First-principles data

Calculations on In4GaSb5 (Imm2) (-1.2% uniaxial strain along [001]) with PBE yield a strain energy E_s of 0.574 meV atom⁻¹ and a σ_uniaxial (tensile > 0) of -0.429 GPa.